First-principles data

vdW-DF-cx predicts that PbZnSSe (R3m) (on the lattice of CdZnSSe) has a m_h* (harmonic average over directions) of 0.466 m_e.
LDA predicts that W2Mo2S7Se (Pm, No. 6) has a m_h* (harmonic average over directions) of 0.713 m_e.
PBEsol predicts that Sr2HfPbO6 (P4/m) has a m_h* (harmonic average over directions) of 1.149 m_e.
PBE+D3(BJ) predicts that AuBiSbCl (R3m, No. 160) (external pressure of 1 GPa) has a m_h* (harmonic average over directions) of 0.207 m_e.